Computed values

CH3CCH2 adsorbed on the Ni/Si termination of NiSi(111); rev-vdW-DF2; shortest interfacial C–Si bond, adsorbate C to surface Si 1.93 Å; longest C-H bond length in the adsorbate 1.11 Å; max. C-C bond length (adsorbate) 1.55 Å
*SiH2 → *SiH + *H over Ru(10-15); r2SCAN+rVV10//rev-vdW-DF2 (remark: the same calculation in rev-vdW-DF2 missed its lab check); activation energy from the adsorbed reactant 0.05 eV
monoclinic hafnium dioxide, pair made of an oxygen interstitial and an oxygen interstitial, charge +1, spin 1/2, about C1 symmetry, nucleus: Hf with 8 O at 2.04 to 2.82 Å, 2.82 Å from the atom with the most spin; DD-PBE0 on HSE06 geometries; site spin magnetisation (Voronoi-cell integration) -0.001 electrons
β-silicon nitride, boron dopant on a nitrogen site, 1 × 10²⁰ cm⁻³ neutral defects at N sites (Wyckoff 2c, threefold axis), with B relaxing away from the lattice site; r2SCAN + T-matrix and Boltzmann transport (remark: this method missed its lab check; this method makes the pure crystal's conductivity far too high); average inverse phonon lifetime due to defects at 2 THz 0.35 ns⁻¹; average inverse phonon lifetime due to defects at 3 THz 4.8 ns⁻¹; average inverse phonon lifetime due to defects at 4 THz 4.8 ns⁻¹; average inverse phonon lifetime due to defects at 6 THz 99 ns⁻¹; average inverse phonon lifetime due to defects at 8 THz 100 ns⁻¹; average inverse phonon lifetime due to defects at 12 THz 95 ns⁻¹
isolated Ir atom on substrate-free 1T-PtSe2 single layer with a cross-layer Se vacancy pair on nearest-neighbour top and bottom sites; rev-vdW-DF2 on r2SCAN+rVV10 geometries (remark: the same calculation in r2SCAN+rVV10 missed its lab check); transition-state energy for penetration relative to the free atom -4.74 eV; energy difference between the penetration transition state and an adatom on the pristine sheet, positive if the transition state is higher -0.61 eV
an extra Au atom in amorphous Pd78Cu6Si16, relaxed from the largest voids, mean over sites; r2SCAN (remark: this method missed its lab check; a learned potential made the glass; other atoms move most in some hops; some hops end in hardly any well; single hops understate the barrier to diffusion); single-hop diffusion barrier, easiest hop 0.74 eV
vapor-phase elimination of atomic F from TeF3 to give TeF2; CCSD(T)//ωB97X-D3(BJ) (remark: not checked against measurements); 0 K bond dissociation energy 3.23 eV
pristine TiN (100) facet, F atom (bonded to Ti of the surface) of reacted hexafluorobutadiene (split into C4F5 (on Ti) and F (on Ti)), coverage 0.86 × 10¹⁴ cm⁻²; PBEsol ΔSCF on r2SCAN+rVV10 geometries (remark: not checked against measurements; other products may be lower); ΔEB(F 1s) vs. C4F6(g) (F bound to C, 1.35 Å from its heavy neighbor) after adding the work function Φ of the adsorbate-free surface -6.92 eV
the reaction CHNH* → HCN* + H* on Si-terminated CoSi2(111); rev-vdW-DF2 (remark: this method missed its lab check); activation energy from the adsorbed reactant 1.38 eV
a-InGaZnO4 at a low density of 4.75 g/cm³, In atom (bonded to 4 O and 1 H; to 5 O without the defect; 2.21 Å from the defect) at an O vacancy holding one H (charge -1; as H on metal; the missing O was bonded to 2 In and 1 Ga; nearest metals Ga at 1.6 Å, In at 2.3 Å, Ga at 3.3 Å, In at 3.6 Å and In at 3.7 Å); HSE06 on r2SCAN geometries (remark: such values missed their lab check, which had only other elements; a learned potential made the glass; metals trap two of the electrons, and in HSE06 such forms are almost never as stable as charge +1); QCC C_Q for In-115 -268 MHz
single gas-phase pair of neutral Al and As atoms, lowest electronic state found, head-on collision, vs. center-of-mass energy; scalar-relativistic PBE0 (remark: not checked against measurements); r_min(E = 1000 eV) 0.474 Å; r_min(E = 3000 eV) 0.314 Å
hexagonal Lu1 Pd1 Sn1 (P-62m), crystal structure from r2SCAN; PBEsol; ρλ along the a axis at constant λ 41.4 ×10⁻¹⁶ Ω m²; ρλ along the c axis at constant λ 11.1 ×10⁻¹⁶ Ω m²; ρλ product (constant mean free path, from the direction-averaged conductivity) 21.7 ×10⁻¹⁶ Ω m²
CH3CH2CH2* → CH3CH2CH* + H* on the Si/Ti-terminated C54-TiSi2(131) surface (lattice parameters a < b < c); harmonic transition-state theory on optB88-vdW//rev-vdW-DF2 (remark: the same calculation in rev-vdW-DF2 missed its lab check on barriers); log10(k1/s⁻¹), forward step, T = 200 °C 6.2; log10(k1/s⁻¹), forward step, T = 300 °C 7.4; log10(k1/s⁻¹), forward step, T = 400 °C 8.3; log10 of the reverse rate constant in s⁻¹ at 300 °C, per site at unit coverages 5.7
HCHO adsorbate on IrSi(011) with Si termination, indexed with axes b < a < c; rev-vdW-DF2; shortest interfacial C–Ir bond, adsorbate C to surface Ir 2.17 Å; shortest interfacial C–Si bond, adsorbate C to surface Si 2.37 Å; shortest interfacial O–Si bond, adsorbate O to surface Si 1.67 Å; C–H bond length in the adsorbate 1.10 Å; C–O bond length in the adsorbate 1.44 Å
Si-N bond-breaking reaction between the SiON model cluster Si(OSiH3)2(OH)-NHSiH3 and water in aqueous solution, 3 additional explicit water molecules, pure water, associative mechanism; PBE0-D3(BJ)/SMD//B3LYP-D4 (remark: this method missed its lab check; ωB97M-V's Si-N barriers are far below those from measured etch rates); activation free energy at 25 °C (largest rise from the reactants or any earlier minimum) 76.5 kJ/mol; log10 k (Eyring, per bond, k in s⁻¹, 25 °C, pure water) -0.6
H2O + SiCl(OH)2(NHSiH3) reaction yielding SiH3(NH2) + SiCl(OH)3 in water, pure water as a continuum only, non-dissociated solutes at 1 mol/L; ωB97M-V/C-PCM//B3LYP-D4 (remark: checked against only a few measurements); change in Gibbs energy on reaction at 25 °C -38.2 kJ/mol
adsorbed layer of O atoms on Rh(111), surface cell area 1.01 nm²; optB88-vdW//rev-vdW-DF2; average formation energy per adsorbate at a coverage of 13.9 nm⁻², relative to gas-phase O2 -1.52 eV; average formation energy per adsorbate at a coverage of 15.9 nm⁻², relative to gas-phase O2 -1.39 eV
clean alpha-Al2O3 (0001), band of the C-H stretch of CH3 bonded to N (the highest in wavenumber of 3 such; one mode per cell) at the reacting site after the step SiMe3(NMe2) → SiMe3* + NMe2*, cell area 1.4 nm²; r2SCAN+rVV10 (remark: the product may have lower forms); average length of the bonds undergoing the stretching vibration 1.095 Å; longitudinal Cartesian force constant between the bonded atoms 28.9 eV/Å²
wurtzite-type GaN(0001) capacitor with Ta-terminated TaN(111) electrodes at zero bias, 8 cation planes across the film, misfit taken up by straining the rock-salt TaN, single-domain configuration; PBEsol on r2SCAN+rVV10 geometries (remark: the same calculation in r2SCAN+rVV10 missed its lab check; an interface reacted; a band edge is near the Fermi level in r2SCAN+rVV10, so carriers may spill into the film; includes any change in the interface's bonding); ΔΦB for electrons (P away from electrode − P toward electrode) 0.47 eV
4H-silicon carbide (P6_3mc), calcium dopant on a silicon site, 4H polytype, quasi-cubic Si site, q = +1, spin moment 3 μB, defect density 1e20 cm⁻³, without phonon-carrier scattering; r2SCAN + T-matrix and Boltzmann transport (remark: this method missed its lab check on dopants that give free carriers; the defect's scattering is probably a little low; leaves out scattering by the defect's spin or reorientation); phonon thermal conductivity normal to the c-axis at 300 K 163 W/m-K; c-axis lattice thermal conductivity κL at 300 K 142 W/m-K
Y on the Hf sublattice paired with a missing O atom at the 180° ferroelectric domain wall on (010) in polar orthorhombic (Pca2₁) Hf0.5Zr0.5O2, wall propagation by O passage through the cation plane, tetragonal mode flipped with zero polar-layer shift (local Pbca stacking), (001)-layered cations, total defect charge +1, sites (0, 0, 0) and (0.25, -0.25, -0.25) of the nonpolar prototype cell, 3-fold O site, areal pair density 1/(53 Å²); r2SCAN+rVV10 (remark: not checked against measurements); Eb of the pristine domain wall (same wall area) 0.743 eV
cubic copper (Cu) (Fm-3m), suspended (111)-oriented film, 1.86 nm in thickness,, number of atomic layers N = 9; RPBE on rescaled r2SCAN geometries (remark: this method missed its lab check on elements' work functions); workfunction ϕ 4.56 eV
anatase TiO2 with 2 In for Ti and 1 Mo for Ti in 8 formula units, lowest arrangement found, stress-free, space group P1, the ideal anatase cell's axes a ≤ b, single domain at 0 K and fixed strain; LDA (remark: the same calculation in r2SCAN+rVV10 missed its lab check; seems to include a switch that may be irreversible; the cell is polar, so this may be a frozen ferroelectric's response); effective k value along a over ±1 MV/cm 87.4; polarization change ΔP along a under 1 MV/cm applied in the dielectrically stiffer sense 4.35 μC cm⁻²; energy-storage density W at E = 1 MV/cm (E ∥ a, stiffer sense) 1.99 J/cm³; change in a-axis polarization from 0 to 1 MV/cm for the field polarity with the larger response 10.95 μC cm⁻²; energy storage density at 1 MV/cm along the a axis, in the softer sense 2.54 J/cm³
oxygen vacancy (V_O) close to the interface between amorphous ZrO2 and amorphous Al2O3, distance to interface 2 = 2.0 Å, in a-Al2O3, nearest neighbors 3 × Al, 1 × Zr; r2SCAN (remark: one site in one model; shallow levels aren't counted; includes a wider rearrangement of the stack; a lower structure may be missing); q(EF = E_VBM), a-ZrO2 2 e; most stable charge state when EF lies at the CBM of a-ZrO2 0.00 e
Si (001) (2×1 phase, H-capped elsewhere), band of the rock of SiH3 bonded to Si (2 modes per cell) at the reacting site after the step Si2H6(g) → SiH3* + SiH3* (at the two atoms of one dimer (bare Si and bare Ge)), cell area 2.4 nm²; rev-vdW-DF2 (remark: the product may have lower forms); intensity-weighted centroid of the harmonic frequencies 503 cm⁻¹
reaction MoH2Cp2(g) + 2 SiH4(g) → MoSi2(s) + 5 C2H2(g) + 5 H2(g); RPBE//rev-vdW-DF2 (remark: this method missed its lab check, putting depositions too far uphill); electronic reaction energy ΔEr 8.16 eV; Gibbs free energy change at 200 °C for gaseous reactants and products each at 1 bar 2.74 eV; Gibbs free energy change at 300 °C for gaseous reactants and products each at 1 bar 1.73 eV; Gibbs free energy change at 400 °C for gaseous reactants and products each at 1 bar 0.70 eV
hafnon (hafnium orthosilicate), hafnium vacancy, charge -2, atom: Hf with 7 O at 1.96 to 2.22 Å, 3.6 Å from the defect; r2SCAN; ground-state Bader charge of Hf 2.71 e; Hf Bader charge variation ΔQ with respect to the perfect lattice -0.03 e
bare Mo(110), C atom (bonded to 3 H and C) of intact adsorbed HexSH, coverage 0.89 per nm²; r2SCAN on r2SCAN+rVV10 geometries (remark: at best metastable, as a reacted form is lower); ground-state Bader charge of C 0.01 e
the reaction SiI* + H* → HI* + Si* on Si-terminated NiSi2(111); harmonic transition-state theory on r2SCAN+rVV10//rev-vdW-DF2 (remark: the same calculation in rev-vdW-DF2 missed its lab check on barriers); log10(kf/s⁻¹) at 200 °C, per site at unit coverages 0.4; log10(kf/s⁻¹) at 300 °C, per site at unit coverages 2.5; log10(kf/s⁻¹) at 400 °C, per site at unit coverages 4.0; log10 of the reverse rate constant in s⁻¹ at 300 °C, per site at unit coverages 12.2
AlH2(N,N′-dimethylacetamidinato) adsorbate on Al/Rh-terminated RhAl(110), Me-amd: N,N'-dimethylacetamidinate; r2SCAN+rVV10//rev-vdW-DF2 (remark: the same calculation in rev-vdW-DF2 missed its lab check); ΔE_ads (negative for stable adsorption) -3.90 eV; formation energy relative to Al(s), CH4(g), NH3(g) and H2(g) 0.86 eV
F interstitial in amorphous In-Ga-Zn-O (In:Ga:Zn = 3:1:1), charge state -1, fluoride ion, F–In bond lengths 2.15, 2.27 and 2.38 Å; r2SCAN (remark: a learned potential made the glass); highest local vibrational mode frequency of the defect (harmonic, frozen host) 403 cm⁻¹; AIM charge q(F) of that atom -0.80 e
amorphous Ga2O3, Ga atom (neighbours O at 1.79, 1.85, 1.94 and 2.07 Å; nearest metal Ga at 3.01 Å; 2.43 Å from the defect) at an O vacancy (charge +2; the missing O was bonded to 3 Ga; nearest metals Ga at 2.4 Å, Ga at 2.5 Å, Ga at 2.6 Å, Ga at 3.5 Å and Ga at 3.5 Å); r2SCAN (remark: not checked against measurements; a learned potential made the glass; includes a lasting rearrangement of the glass; without the cell's charged background, about 0.2 eV higher per unit of positive charge; with the core hole its sign may differ); initial-state contribution to the Ga 1s binding energy shift from the average over Ga atoms in the defect-free film 1.18 eV; defect-induced initial-state shift in the Ga 1s binding energy of the same atom 0.79 eV